Calculated properties

r²SCAN+rVV10 run on Ir(111) surface with a 1/4 ML (2×2) oxygen overlayer in fcc hollow sites, surface Ir atom (bonded to 9 Ir, and to C of the adsorbate; 1.2 Å below the adsorbate-free surface's top heavy atom) beside intact adsorbed CH3, coverage 0.98 per nm² finished: shortest Ir–Ir bond = 2.72 Å, largest bond length d(Ir–Ir) = 2.75 Å, interatomic distance of the Ir-C bond (substrate to adsorbate) = 2.10 Å